Computed values

a-Ga2O3, O atom (bonded to 3 Ga; 2.52 Å from the defect) at interstitial H (charge -1; as H on metal; nearest metals Ga at 1.6 Å, Ga at 2.3 Å, Ga at 3.0 Å, Ga at 3.1 Å and Ga at 3.2 Å) / HSE06 on r2SCAN geometries (remark: such values missed their lab check; a learned potential made the glass; usually not the lowest form at this charge) / C_Q(¹⁷O): 6.41 MHz
a-InGaZnO (In:Ga:Zn = 4:1:1), O atom (neighbours Ga at 1.89 Å (which has 5 O), In at 2.07 Å (5 O), In at 2.24 Å (5 O)), sample 5, generated by quenching, no defect introduced, smeared by 1 eV, energy axis anchored to the peak position measured for ZnO / r2SCAN with half a core hole (remark: not checked against measurements; a learned potential made the glass) / σ_peak (O K-edge absorption, 1st of 5 peaks): 0.91 Mb / O K-edge XANES peak height (absolute cross section, 2nd of 5 peaks): 0.92 Mb / O K-edge XANES intensity at the top of peak 3 of 5 (as a cross section): 0.87 Mb / peak absorption cross section σ_peak at the oxygen K edge (4th peak out of 5): 0.75 Mb / peak absorption cross section σ_peak at the oxygen K edge (5th peak out of 5): 0.52 Mb
4H-silicon carbide, Tc_Si, 4H polytype, charge 0, spin 1/2, on the quasi-cubic site of Si, about C1 symmetry, nucleus: Si with 4 C at 1.87 to 1.89 Å, 3.12 Å from the atom with the most spin / HSE06 hybrid DFT (remark: the isotropic part lacks core polarization) / isotropic hyperfine interaction with the ²⁹Si nucleus: -36.2 MHz / axial spin-dipolar term b of the ²⁹Si A-tensor (A∥ = a_iso + 2b): -3.07 MHz
*MoOCl3 → *MoCl3 + *O on NH*-precovered Mo(110), 10.7 NH* nm⁻², in-plane cell area 1.12 nm² / harmonic transition-state theory on optB88-vdW//rev-vdW-DF2 (remark: the same calculation in rev-vdW-DF2 missed its lab check on clean surfaces' barriers; the layer rearranges into a higher form than its reference, and a lower one may exist; it may split as it lands; may be too fast, as any rise to the separated fragments isn't counted; further bonds break past the saddle) / base-10 logarithm of the forward reaction rate constant in s⁻¹ at 200 °C: -0.1 / base-10 logarithm of the forward reaction rate constant in s⁻¹ at 300 °C: 2.2 / base-10 logarithm of the forward reaction rate constant in s⁻¹ at 400 °C: 3.7
bare Ta(110) slab, C atom (in C10H8Mg; bonded to H, 2 C and Mg; one of 5 alike) of reacted MgCp2 (split into C10H8Mg (on Ta) and 2 × H (on Ta)), at a coverage of 0.81/nm² / PBEsol ΔSCF on r2SCAN+rVV10 geometries (remark: its lab check passed, but had no case like this; other products may be lower) / C 1s binding energy (referenced to the Fermi level, calibrated to one measured line): 284.48 eV
a free-standing (001) film of 6 cation layers cut from antipolar orthorhombic (Pbca) ZrO2, indexed on a 10.1 × 5.3 × 5.1 Å cell, with 2 H2O taken up on each face per 53 Å² cell / r2SCAN+rVV10 (remark: this method missed its lab check; the bare film is only metastable) / integral adsorption energy per H2O, starting from the uncovered film (negative for exothermic uptake): -2.336 eV
amorphous Al2O3 on amorphous InGaZnO4, O atom (bonded to 3 Al at 1.77 to 1.83 Å; 2.3 Å from the defect's centre; 4.7 Å into the amorphous Al2O3 from the interface) at an O vacancy (charge 0; 4.3 Å into the amorphous Al2O3 from the interface) in a stack / HSE06 ΔSCF (remark: atoms' shifts narrowly missed their lab check; one small model of the interface) / EB(O 1s, with defect) − EB(O 1s, same atom without defect): -0.08 eV
a-InGaZnO (In:Ga:Zn = 10:1:1), O atom (bonded to 2 In, 1 Ga and 1 Zn; 3.26 Å from the defect) at an O vacancy holding two H (charge +2; as one H on metal and a hydroxyl; the missing O was bonded to 3 In and 1 Ga; nearest metals Ga at 1.8 Å, In at 2.2 Å, In at 2.5 Å, In at 2.8 Å and In at 3.6 Å) / r2SCAN meta-GGA (remark: not checked against measurements; a learned potential made the glass; includes a lasting rearrangement of the glass; without the cell's charged background, about 0.2 eV higher per unit of positive charge; with the core hole its sign may differ) / initial-state O 1s core-level binding energy shift relative to the O average in the defect-free film: 0.49 eV / change in the atom's initial-state O 1s binding energy on introducing the defect: -0.50 eV
Ge–Si bond oxidation in Ge(SiH3)(OH)2-SiH3 (SiGe cluster model) by aqueous H2O2, reactants plus 6 explicit H2O, etchant conc. 1 M, multistep oxidative route / ωB97M-V/SMD//B3LYP-D4 (remark: this method missed its lab check) / Gibbs free energy of the first intermediate (bond intact) relative to the separated reactants at 25 °C: 81.8 kJ mol⁻¹ / ΔG of INT2 relative to the separated reactants (bond intact, 25 °C): 38.1 kJ mol⁻¹ / Gibbs energy of the third intermediate relative to the separated reactants, with the bond broken and nothing in its place, 25 °C: 26.7 kJ mol⁻¹ / Gibbs energy of the fourth transition state relative to the separated reactants (Ge-O forms, O-O breaks and 2 H transfers, 25 °C): 74.1 kJ/mol
Hf0.5Zr0.5O2 + 6.25 at.% Na (cation basis), orthorhombic Pbca, antipolar, with 4.69% of O sites empty to balance the dopant charge, fully relaxed Hf15Zr15Na2O61 supercell, one special quasi-random structure / r2SCAN meta-GGA (remark: not checked against measurements) / calculated E_gap (counting any defect levels): 4.2 eV
amorphous In-Zn oxide (In:Zn = 1:2), In atom (bonded to 5 O at 2.08 to 2.28 Å), defect-free, quenched sample 6 / r2SCAN with semicore states (remark: such values missed their lab check, which had only other elements; a learned potential made the glass) / ¹¹⁵In nuclear quadrupole coupling constant (C_Q): 323 MHz
amorphous InGaZnO4 slab bearing 6.9 OH per square nanometer of surface, band of the Ga-O stretch of O bonded to Ga, Hf, In and Zn (mixed with the Zn-O stretch of O bonded to Ga, Hf, In and Zn; one mode per cell) at the reacting site after the step O-HfCl3* + H2O → O-HfCl2(OH)* + HCl (earlier: HfCl4 binds at O-H and loses Cl as HCl), in-plane cell area of 1.2 nm² / r2SCAN+rVV10 (remark: such values missed their lab check in r2SCAN+rVV10; one small patch, and a learned potential made the glass; other bonds also changed, which the equation doesn't show; the product may have lower forms) / wave number (harmonic): 603 cm^-1 / harmonic wavenumber after deuteration (H → D): 601 cm^-1
HZO (HfZrO4) (Pc), Rh_Hf, polar orthorhombic phase, Hf and Zr in alternate (001) planes, charge 0, spin 1/2, about C1 symmetry, nucleus: Zr with 7 O at 2.06 to 2.29 Å, 3.62 Å from the atom with the most spin / r2SCAN on HSE06 geometries (remark: hardly checked against measurements for such a metal; the isotropic part is numerically unsure by about 3 MHz; the isotropic part lacks core polarization; in a test radical the isotropic part was over 25% off the all-electron value) / isotropic hyperfine parameter a for zirconium-91: -12.6 MHz
the reaction Si3H8* → SiH3SiH2* + SiH3* on Ni/Si-terminated NiSi(111) precovered with 1.9 acac per nm², 1.54 nm² cell, acac: acetylacetonate / RPBE//rev-vdW-DF2 (remark: not checked against measurements; an adsorbed state may be short-lived) / ΔEr (each adsorbed species calculated separately): -0.93 eV
wurtzite aluminum nitride, Ti_i, charge state +2, 2 unpaired electrons, free-carrier scattering neglected, directionally averaged / PBEsol (partly with r2SCAN force constants) + T-matrix and Boltzmann transport (remark: the same calculation in r2SCAN missed its lab check on dopants that give free carriers; the defect's scattering is probably a little low; leaves out scattering by the defect's spin or reorientation) / lattice thermal conductivity at 300 K for a defect concentration of 1 × 10¹⁷ cm⁻³: 312 W/(m K) / lattice thermal conductivity (LTC) with 1 × 10^18 defects/cm^3 at T = 300 K: 305 W/(m K) / lattice thermal conductivity κl (300 K, 1e19 defects/cm³): 258 W/(m K) / phononic thermal conductivity at 300 K with 1 × 10²⁰ defects per cubic centimeter: 133 W/(m K) / 300 K lattice thermal conductivity at a defect density of 1E21 cm-3: 45.8 W/(m K)
gaseous GeCl2(PMe3), name: dichloro(trimethylphosphine)germanium / binary-encounter-Bethe (BEB) theory on G0W0 levels//ωB97X-D3(BJ) (remark: not checked against measurements) / electron energy at the peak of the ionisation cross section: 64 eV